At the r²SCAN level, LaPd8Cu4 (space group C2/m) shows a lattice parameter along the a axis of 10.21 angstrom, a lattice parameter b of 8.904 angstrom and a c lattice constant of 4.992 angstrom. At the r2SCAN+D3(BJ) level, the (11-20) surface of CsRbAuCl (space group R3m) (14.4 Å film) shows a computed minimum direct band gap of 3.107 eV. According to PBEsol0, a neutral vacancy on the Se sublattice (V_Se) in LiCd2AlSe4 (space group I-4) (supercell size: 40 atoms) has a computed maximum gap around the Fermi energy of 3.052 eV and a computed energy separation between the highest filled and lowest empty states of 3.052 eV. According to HSE, NbCo3Al2 (110) (space group P4/mmm) (7.8 Å thick film) has a computed band gap E_g of 0.0 eV. According to GGA-PBEsol, Ti substituting for Zr in Zr2Al3 (space group Fdd2) (1 in 12) has a D(E) averaged from about 0.4 eV below to about 0.4 eV above E_F of 0.595 states/eV per atom. According to GGA-PBEsol, VC (vanadium monocarbide) (space group P-6m2) has a magnetization M of 0.3 μ_B/atom. According to r²SCAN, MgPb2S3 (100) (space group Immm) (7.9 Å thick film) has an EA of 2.8 eV. According to OFR2, Mo incorporated on the Cu sublattice (Mo_Cu) in α-copper gallium oxide (doped with 25% molybdenum) has a net magnetic moment of the simulation cell (spin only) of 4.968 μB and a maximum local spin moment of 3.306 μB. According to r2SCAN+SOC, Sr2Pd4As3 (space group I-4m2) has a D(E) averaged from about 0.4 eV below to about 0.4 eV above E_F of 0.398 states/eV per atom. According to LDA, a neutral S antisite on the Rh site (S_Rh) in AgRhSnS4 (space group Imma) (28-atom supercell, elemental reference states) (remark: doubtful: it includes the strain energy of another functional's geometry) has a formation enthalpy of 3.1 eV. According to rMS-RPBEl, MgHgZn2S4 (11-20) (space group R3m) (9.8 Å thick film) has an EA of 3.6 eV. According to HSE, a (100) film of Y2Zn2Al (about 10 Å thick (on the ordered crystal's own axes), with Sc for the outermost Y) has a work function φ of 3.2 eV. At the r²SCAN level, Hf incorporated on the Zr sublattice (Hf_Zr) (next to 8 In and 4 Zr) in Zr4AuIn3 (space group P4/mmm) (site fraction 1/16) shows a D(E) averaged from about 0.4 eV below to about 0.4 eV above E_F of 0.623 states/eV per atom. At the HSE level, Hg incorporated on the Cd sublattice (Hg_Cd) in wurtz-stannite Ag2CdGeS4 (site fraction 1/4) shows a lattice parameter along the a axis of 7.833 angstrom, a lattice parameter b of 7.138 angstrom, a c lattice constant of 6.666 angstrom, an average distance from the impurity site to the 4 nearest atoms of 2.578 angstrom and a relative change in volume per atom of 0.083 %. At the MS-B86bl level, a neutral N interstitial (N_i) in Ta2V3Co (space group R-3m) (supercell size: 24 atoms) shows a D(E) averaged from about 0.4 eV below to about 0.4 eV above E_F of 0.996 states/eV per atom. At the r2SCAN+rVV10 level, the (0001) surface plane of CdO (cadmium(II) oxide) (space group P6_3/mmc) (9.5 Å thick film) shows an EA of 4.8 eV.